First-principles data

## MgScSe2 (R-3m)
PET-OMat-S (machine-learned potential) results
bulk modulus B: 69 GPa

## cubic ordered Ta₀.₅Nb₀.₅W (Fm3̄m)
SevenNet-0 (machine-learned potential) results
bulk modulus B: 253 GPa

## monoclinic Ge5 Si1 (P2₁)
PET-OMat-S (machine-learned potential) results
bulk modulus B: 56 GPa

## cubic Mg-Ti-Cu compound MgTiCu₂ (Fm3̄m)
PET-OMAD-S (machine-learned potential) results
bulk modulus B: 108 GPa

## cubic I1 Li6 O5 P1 (F4̄3m)
SOGGA results
bulk modulus B: 62 GPa

## tetragonal Mg₃SnTe₄ (magnesium tin telluride) (P4/mmm)
HSE06 results
bulk modulus B: 48 GPa

## AgCuCdGeSeS3 (P1)
PET-OMAD-S+D3(BJ) (machine-learned potential) results
bulk modulus B: 72 GPa

## tetragonal As2 Ga4 P1 Sb1 (P4̄2m)
GFN1-xTB (tight binding) results
bulk modulus B: 60 GPa

## cubic Ag-Rh-Pd-Zn compound AgRhPdZn (F4̄3m)
GGA-PBEsol results
bulk modulus B: 173 GPa

## tetragonal Y₂RuSi (yttrium ruthenium silicide) (P4/mmm)
HSE06 results
bulk modulus B: 98 GPa

## cubic Nb-Co-Ag compound NbCo₄Ag (F4̄3m)
GGA-PBEsol results
bulk modulus B: 213 GPa

## tetragonal W-Ru compound WRu₃ (P4/mmm)
HSE06 results
bulk modulus B: 348 GPa

## rhombohedral Cs₃RhF₆ (cesium rhodium fluoride) (R3̄)
PET-MAD-S 1.6 (machine-learned potential) results
bulk modulus B: 35 GPa

## trigonal YGa₂Ge₂ (yttrium gallium germanide) (P3̄m1)
MACE-MPA-0 (machine-learned potential) results
bulk modulus B: 59 GPa

## ScNi2P2 (P-3m1)
r²SCAN results
bulk modulus B: 141 GPa

## cubic MgRuTe (magnesium ruthenium telluride) (F4̄3m)
GGA-PBEsol results
bulk modulus B: 105 GPa

## cubic Al1 As1 O4 (F4̄3m)
GGA-PBEsol results
bulk modulus B: 108 GPa
experiment: Al1 As1 O4 (trigonal, P3121): bulk modulus 36 GPa

## tetragonal Mg-Cd-Sn compound MgCd₂Sn (P4/mmm)
GGA-PBEsol results
bulk modulus B: 54 GPa

## triclinic Br2 I4 Na2 Pt1 (P1̄)
PET-MAD-S 1.6+D3(BJ) (machine-learned potential) results
bulk modulus B: 17 GPa

## tetragonal V-Cu-Al compound VCuAl (P4/nmm)
GGA-PBEsol results
bulk modulus B: 152 GPa

## hexagonal Ca2 Cu2 Ge1 Si1 (P6̄m2)
GGA-PBEsol results
bulk modulus B: 62 GPa

## orthorhombic BeHgS₂ (beryllium mercury sulfide) (Pmc2₁)
PET-MAD-S 1.6 (machine-learned potential) results
bulk modulus B: 74 GPa

## orthorhombic Ti-Mo-Ru compound Ti₃MoRu₂ (Cmmm)
GGA-PBEsol results
bulk modulus B: 217 GPa

## trigonal RbNaAg₂Se₂ (rubidium sodium silver selenide) (P3̄m1)
GGA-PBEsol results
bulk modulus B: 34 GPa

## tetragonal Be2 Cd2 S1 Te3 (P4̄m2)
GGA-PBEsol results
bulk modulus B: 55 GPa

## hexagonal H2 Se1 Te1 Y2 (P6̄m2)
PET-OMat-S (machine-learned potential) results
bulk modulus B: 76 GPa

## monoclinic Ge4 Se2 Sn1 Te3 (Cm)
PET-MAD-S 1.6 (machine-learned potential) results
bulk modulus B: 28 GPa

## WTiO4 (Imm2)
GGA-PBEsol results
bulk modulus B: 88 GPa

## MgRhAgGa (F-43m)
GGA-PBEsol results
bulk modulus B: 130 GPa

## monoclinic Be1 P2 Sb2 Si2 Zn1 (C2)
r²SCAN results
bulk modulus B: 74 GPa

## tetragonal Li₂HgPbTe₄ (lithium mercury lead telluride) (I4̄2m)
PET-MAD-S 1.6 (machine-learned potential) results
bulk modulus B: 26 GPa

## CoPdGe4 (R-3m)
HSE06 results
bulk modulus B: 121 GPa